We ran r2SCAN meta-GGA on Sr₂ZnHfS₅ (space group Cmc2₁, orthorhombic) and found that its calculated band gap of the nonpolar reference structure is 0.83 eV.

When Zn2PN3 (space group Cmc21) is calculated with r2SCAN meta-GGA, the calculated band gap of the nonpolar reference structure is 2.77 eV.

We ran r2SCAN meta-GGA on LaHfF₇ (space group P2₁, monoclinic) and found that its calculated band gap of the nonpolar reference structure is 7.34 eV.

When SnNb2O6 (space group R3m) is calculated with r2SCAN meta-GGA, the calculated band gap of the nonpolar reference structure is 2.10 eV.

We ran r2SCAN meta-GGA on ScAlN2 (space group Pmc21) and found that its calculated band gap of the nonpolar reference structure is 1.73 eV.

We ran r2SCAN meta-GGA on Bi₄V₂O₁₁ (space group Cm, monoclinic) and found that its calculated band gap of the nonpolar reference structure is 0.81 eV.

We ran r2SCAN meta-GGA on Ca₂ZnO₃ (space group Cmc2₁, orthorhombic) and found that its calculated band gap of the nonpolar reference structure is 2.86 eV.

We ran r2SCAN meta-GGA on Y3InO6 (space group Cmc21) and found that its calculated band gap of the nonpolar reference structure is 1.58 eV.

When NaNbS6 (space group Cc) is calculated with r2SCAN meta-GGA, the calculated band gap of the nonpolar reference structure is 0.37 eV.

When KNiP3O9 (space group R3) is calculated with r2SCAN+U, the calculated band gap of the nonpolar reference structure is 5.05 eV.

We ran r2SCAN meta-GGA on wurtsalt ZnZrN₂ and found that its calculated band gap of the nonpolar reference structure is 1.79 eV.

When BaSi₇N₁₀ (space group Pc, monoclinic) is calculated with r2SCAN meta-GGA, the calculated band gap of the nonpolar reference structure is 4.47 eV.

We ran r2SCAN meta-GGA on CaMnOSe (space group Cmc2₁, orthorhombic) and found that its calculated band gap of the nonpolar reference structure is 1.86 eV.

When Sc₃GaO₆ (space group Cmc2₁, orthorhombic) is calculated with r2SCAN meta-GGA, the calculated band gap of the nonpolar reference structure is 3.46 eV.

When Ag₂O₃ (space group Fdd2, orthorhombic) is calculated with r2SCAN meta-GGA, the calculated band gap of the nonpolar reference structure is 0.15 eV.